Crystal & Space group & Case & Method & Result \\
\hline
Li2NiIn & F-43m & - & r2SCAN & width of the transparency window above the lowest plasmon 0.00 eV; bandwidth of hyperbolic dispersion 0.00 eV; chroma C* 5; CIE 1976 lightness (L*) 80; a* value 4; b* -3 \\
MgIrZn$_2$ & Cmcm & - & time-dependent r2SCAN & main EELS peak energy (TDDFT) 17.3 eV \\
La$_4$Ti$_5$Si$_4$O$_{22}$ & C2/m & - & r2SCAN & modulus of rigidity (G) 77 GPa; Young's modulus 199 GPa \\
Hg2BeTe3 & Cc & temperature: 300 & r2SCAN+rVV10 & κ$_L$ along c at room temperature (r2SCAN-BTE) 0.72 W m-1 K-1 \\